Simulation summary

Compound; Symmetry; Case; Functional; Remark; Result
strontium lanthanum silver telluride SrLaAgTe3; P2_1/m, no. 11; -; PET-OMat-S+D3(BJ) (machine-learned potential); -; "Voigt–Reuss–Hill shear modulus 19.06 GPa; isotropic Young's modulus in the Voigt–Reuss–Hill (VRH) scheme 48.77 GPa; ω_max(Γ) of the simulation cell 147.1 cm^-1; Poisson's ratio from the Hill-averaged bulk and shear moduli 0.279; polycrystalline longitudinal sound velocity 3.180 km s⁻¹; v_t (polycrystal) 1.760 km s⁻¹"
intermetallic La4Ag3Cu; P4/mmm, no. 123; (1 1 0) face, thickness t = 5.2 Å; HSE03; -; electron work function 2.76 eV
U4N4I3Cl; I4mm; -; DFT-PBEsol; -; net magnetization 0.67 Bohr magnetons per atom
intermetallic Au5Ag3In6Sn2; Pmm2, no. 25; -; DFT (r2SCAN); -; density of states within about 0.4 eV of the Fermi energy 0.311 states/eV per atom
Cd2PoS; I-42d, no. 122; (1 1 0) face, thickness t = 4.4 Å; HSEsol; -; computed energy gap 2.60 eV
CoNi2Cu; P4/mmm; -; DFT-PBEsol; -; B_0 215 GPa
intermetallic BaPt2Cd4; P4_2/mnm, no. 136; -; DFT (r2SCAN); -; density of states within about 0.4 eV of the Fermi energy 0.351 states/eV per atom
rubidium lithium chromium bromide Rb2LiCrBr6; P-3m1, no. 164; -; PET-OMat-S+D3(BJ) (machine-learned potential); -; V/N 29.2 A^3/atom
calcium nickel silicide CaNi4Si2; P4_2/mnm, no. 136; -; MACE-MPA-0 (machine-learned potential); -; V/N 13.6 A^3/atom
intermetallic Y4Ir3Au; P4/mmm, no. 123; -; hybrid DFT (HSE06); -; "density of states within about 0.4 eV of the Fermi energy 0.416 states/eV per atom; Voigt–Reuss–Hill shear modulus 45.08 GPa; isotropic Young's modulus in the Voigt–Reuss–Hill (VRH) scheme 120.6 GPa; elastic stiffness coefficient c11 158.1 GPa; elastic stiffness coefficient c12 113.5 GPa; elastic stiffness coefficient c13 91.73 GPa"
intermetallic NiAl6; R-3, no. 148; (11-20) face, thickness t = 11.0 Å; hybrid DFT (HSE06); doubtful: it includes the strain energy of another functional's geometry; surface energy γ 0.98 J/m²
C2SeSnTi4; P-6m2, no. 187; neutral Se-on-Ti antisite (site 1 of 2), 32 atoms per supercell, pure elements as reference; MACE-MPA-0 (machine-learned potential); -; formation energy 5.08 eV